Pca2_1 Hf0.5Zr0.5O2 (011) slab in vacuum (8 cation layers), polar axis c, Hf and Zr in alternate planes, with 1 × (O replaced by NH) on each face per 37 Å² cell, faces named by its polarization as cut; LDA on r2SCAN+rVV10 geometries (remark: not checked against measurements; the film left that phase as it relaxed, and what it became depends on the search); area-normalized excess energy ΔE/2A (average of both faces, relative to the crystal and free NH3 and H2O at 0 K) 2.001 J m-2; total energy referenced to the monoclinic (P21/c) bulk crystal and isolated NH3 and H2O at T = 0 K 628.5 meV per cation
Pca2_1 HfO2 (101) slab in vacuum (8 cation layers), polar along c, each face carrying 2 × 2 F in place of 2 O per 36 Å²; r2SCAN on r2SCAN+rVV10 geometries (remark: not checked against measurements; includes the effect of the field from its faces' net charge; it may have no barrier to the lower form; only metastable); area-normalized excess energy ΔE/2A (average of both faces, relative to the crystal and free HF and H2O at 0 K) -0.285 J m-2; total energy referenced to the monoclinic (P21/c) bulk crystal and isolated HF and H2O at T = 0 K -19.2 meV per cation; total-energy change per oxygen atom of the bare film replaced by 2 F, with uptake of HF and release of H2O (exothermic if negative) -2.707 eV
a free-standing (111) film of 2 cation layers cut from cubic P-43m ZrO2, bare; HSE06 on r2SCAN+rVV10 geometries (remark: not checked against measurements; the film left that phase as it relaxed, and what it became depends on the search); surface excess energy per unit area relative to the parent crystal, averaged over both sides 1.038 J m-2; energy with respect to the bulk monoclinic (P21/c) phase 854.8 meV per cation; vacuum-level difference ΔE_vac between the two sides (absolute value) 0.00 eV
2-cation-layer free-standing (10-10) slab of hexagonal wurtzite ZnO (P63mc), clean slab; r2SCAN+rVV10 (remark: not checked against measurements; the film left that phase as it relaxed, and what it became depends on the search); surface excess energy per unit area relative to the parent crystal, averaged over both sides 1.198 J m-2; excess energy over wurtzite bulk (P63mc) 627.9 meV per cation; vacuum-level difference ΔE_vac between the two sides (absolute value) 0.00 eV